Mo2V2S5Se3 (space group Pm), Sb substituting for V (next to 1 S and 5 Se), 1 in 4
functional: r2SCAN+D3(BJ)
lattice parameter a: 5.751 Å
unit-cell edge length b: 3.261 Å
c lattice constant: 12.33 Å
average distance from the dopant site to its 6 nearest neighbors: 2.643 Å
ΔV_atom/V_atom: 4.901 %

strontium hexaboride (SrB6) (space group Pm-3m, #221)
functional: r2SCAN
lattice parameter a: 4.190 Å
measured: a = 4.2 Å (CaB6 type (D21))

Ge4LaRh2Y (space group C2/m, #12), Ge-site Pb (site 2 of 3), 1/16 substitution
functional: r2SCAN
remark: doubtful: a label or description may not fit the structure that was computed
lattice parameter a: 16.79 Å

1T-platinum disulfide (space group P-3m1, #164), Pt-site Re, 1/9 substitution
functional: r2SCAN+rVV10
lattice parameter a: 3.546 Å
c lattice constant: 5.220 Å
average distance from the dopant site to its 6 nearest neighbors: 2.424 Å
ΔV_atom/V_atom: 1.424 %